Simulation summary

compound; case; method; remark; result
T-phase (P42/nmc) HfO2 (100) film with 8 layers of metal ions and vacuum on both sides; indices for (a, b, c) = (3.6, 3.6, 5.2) Å, 1 HF(ads) per 37 Å² on each side; r2SCAN+rVV10; "not checked against measurements; it may have no barrier to the lower form; only metastable"; "ECN of cation layer 1 from each surface, averaged over the two sides 5.8; ECN of cation layer 2 from each surface, averaged over the two sides 6.95; ECN of cation layer 3 from each surface, averaged over the two sides 6.55; ECN of cation layer 4 from each surface, averaged over the two sides 6.65"
unsupported 6-cation-layer ZrO2 (100) slab cleaved from the monoclinic P21/c phase; biaxially strained by -1.5%, no adsorbates; r2SCAN+rVV10; not checked against measurements; "ECN of cation layer 1 from each surface, averaged over the two sides 5.3; ECN of cation layer 2 from each surface, averaged over the two sides 6.7; ECN of cation layer 3 from each surface, averaged over the two sides 6.8"
isolated slab with 6 metal-atom layers built from bulk ferroelectric Pca21 Hf0.5Zr0.5O2 in the (001) orientation; polar axis along c, alternating Hf/Zr layers, uptake of 3 H2O per 26 Å² on each face, face polarity labels taken from the as-cut slab; r2SCAN+rVV10; "not checked against measurements; the film left that phase as it relaxed, and what it became depends on the search"; "effective coordination number (ECN) in cation layer 1, counting from the positively polarised face 7.5; effective coordination number (ECN) in cation layer 2, counting from the positively polarised face 6.1; effective coordination number (ECN) in cation layer 3, counting from the positively polarised face 6.5; effective coordination number (ECN) in cation layer 4, counting from the positively polarised face 6.5; effective coordination number (ECN) in cation layer 5, counting from the positively polarised face 6.1; effective coordination number (ECN) in cation layer 6, counting from the positively polarised face 7.5"
6-cation-layer α-Al2O3(11-20) slab (corundum, R-3c) in vacuum; indices for (a, b, c) = (4.8, 4.8, 13.0) Å, 2 HCl(ads) per 36 Å² on each side; r2SCAN+rVV10; not checked against measurements; "ECN of cation layer 1 from each surface, averaged over the two sides 5.3; ECN of cation layer 2 from each surface, averaged over the two sides 5.8; ECN of cation layer 3 from each surface, averaged over the two sides 5.8"
(0001)-cut slab of B4 (wurtzite, P63mc) AlN with 7 cationic layers and vacuum on both sides; 2×2 lateral cell of 33 Å², positive face decorated with OH⁻ and negative face with H⁺, 3 per face per cell; r2SCAN+rVV10; not checked against measurements; "effective coordination number (ECN) in cation layer 1, counting from the positively polarised face 4.4; effective coordination number (ECN) in cation layer 2, counting from the positively polarised face 4.0; effective coordination number (ECN) in cation layer 3, counting from the positively polarised face 4.0; effective coordination number (ECN) in cation layer 4, counting from the positively polarised face 4.0; effective coordination number (ECN) in cation layer 5, counting from the positively polarised face 4.0; effective coordination number (ECN) in cation layer 6, counting from the positively polarised face 4.0"
free-standing rutile (P42/mnm) TiO2(110) slab with 4 cation layers; 2×1 supercell, 2 HF adsorbed on each surface per 38 Å² cell; r2SCAN+rVV10; not checked against measurements; "ECN of cation layer 1 from each surface, averaged over the two sides 5.7; ECN of cation layer 2 from each surface, averaged over the two sides 5.8"
(10-10)-cut slab of B4 (wurtzite, P63mc) ZnO with 6 cationic layers and vacuum on both sides; 2×1 supercell, 5 H2O adsorbed on each surface per 34 Å² cell; r2SCAN+rVV10; not checked against measurements; "ECN of cation layer 1 from each surface, averaged over the two sides 4.0; ECN of cation layer 2 from each surface, averaged over the two sides 4.0; ECN of cation layer 3 from each surface, averaged over the two sides 4.0"